Computed values

1. CoRhMo$_{2}$ [P4/mmm, tetragonal]: HSE06 calculated band gap 0.0 eV
2. fcc Ir, +1.5% shear deformation between [110] and [001]: HSE06 calculated band gap 0.0 eV [expt.: unstrained Ir (fcc, Fm-3m): band gap = 0 eV (a metal, no gap)]
3. 1T-Lu$_{2}$CCl$_{2}$: HSE06+D3(BJ) calculated band gap 1.6 eV
4. MnRb$_{2}$I$_{6}$ [Fm-3m, cubic]: vdW-DF2 calculated band gap 0.0 eV
5. MoPd4Ag [Pmmm], +2.4% biaxial strain in the (010) plane: HSE06 calculated band gap 0.0 eV
6. TaSn2SSe5 [P3m1], -0.75% biaxial strain in the (0001) plane: HSE06+D3(BJ) calculated band gap 0.0 eV
7. NiMn [P4/mmm]: PBEsol+SOC calculated band gap 0.0 eV [expt.: NiMn (L1_0, P4/mmm): band gap = 0 eV (a metal, no gap)]
8. AuAgCu2In2 [P3m1]: revTPSS calculated band gap 0.0 eV
9. Hf$_{2}$K$_{2}$O$_{5}$ [C2/m, monoclinic]: SCAN+rVV10 calculated band gap 4.1 eV
10. Pt$_{2}$TiSe$_{3}$Te$_{3}$ [P31m, trigonal], +2.4% (0001) biaxial strain: HSE06+D3(BJ) calculated band gap 0.0 eV
11. WTeO$_{6}$ [Cmmm, orthorhombic], +1.6% equibiaxial strain in (100), other strain components zero: r²SCAN calculated band gap 1.3 eV
12. Ir$_{7}$Hf [Fm-3m, cubic]: HSEsol calculated band gap 0.0 eV
13. ZnHgMg$_{2}$SeTe$_{3}$ [Pmm2, orthorhombic]: MN12-SX calculated band gap 1.8 eV
14. C$_{2}$H$_{6}$Br$_{5}$SeTa [Cmc2$_{1}$, orthorhombic], under an applied pressure of 4 GPa: rVV10 calculated band gap 1.6 eV
15. InF3 [Pm-3m], on the lattice of ScF3: LDA+SOC calculated band gap 4.2 eV [expt.: unstrained InF3 (R-3c): band gap = 8.2 eV]
16. CoRbF$_{3}$ [P4/mmm, tetragonal]: LDA calculated band gap 0.0 eV
17. NbC [P-6m2, hexagonal], +1.6% uniaxial strain parallel to [0001]: HSE06 calculated band gap 0.0 eV [expt.: unstrained NbC (NaCl type, Fm-3m): band gap = 0 eV (a metal, no gap)]
18. Pb$_{4}$HgS$_{3}$Se$_{2}$ [I4/mmm, tetragonal]: AM05 calculated band gap 0.5 eV
19. In$_{2}$MgGeN$_{4}$ [I-42m, tetragonal]: BLYP calculated band gap 0.6 eV
20. ZnCu$_{2}$SiSSe$_{3}$ [Cm, monoclinic], Cm-ordered, unlike-pair fraction 67%: AM05 calculated band gap 0.8 eV
21. Na2AgTlF6 [R3], -2% biaxial strain in the (11-20) plane: HSE06 calculated band gap 2.9 eV
22. PbSnBe$_{2}$As$_{4}$ [I-4, tetragonal], under an applied pressure of 1 GPa: HSE12s calculated band gap 0.6 eV
23. W$_{6}$Si$_{3}$C$_{2}$N [P2, monoclinic], +0.5% (001) biaxial strain: HSE06 calculated band gap 0.0 eV
24. RhSrO$_{6}$Br [P312, trigonal]: CAM-B3LYP calculated band gap 5.8 eV
25. GaAl$_{2}$WHf$_{2}$ [C2/m, monoclinic], +2.25% shear deformation between [001] and [010]: HSE06 calculated band gap 0.0 eV
26. Al$_{5}$SiS$_{4}$ [I4/m, tetragonal]: HSEsol calculated band gap 0.0 eV
27. CuYSi [P4/nmm, tetragonal], under an applied pressure of 1.5 GPa: r²SCAN calculated band gap 0.0 eV
28. 3R-Ta2CS2 [R-3m], +3% biaxial strain in the (0001) plane: HSE06+D3(BJ) calculated band gap 0.0 eV
29. Mg2Cd2SeTe3 [Amm2]: HSE06 calculated band gap 2.0 eV
30. C$_{10}$H$_{15}$N$_{3}$O$_{8}$ [P1, triclinic], under an applied pressure of 4 GPa: HSE06+D3 calculated band gap 5.6 eV
31. Sn$_{2}$TiHfSe$_{2}$Te$_{6}$ [P1, triclinic]: rVV10 (remark: doubtful: it relaxed to a cell whose proportions differ from the given one's by over 8%) calculated band gap 0.0 eV
32. Cr$_{2}$Sr$_{3}$O$_{8}$ [R-3m, rhombohedral]: HSE06 calculated band gap 0.0 eV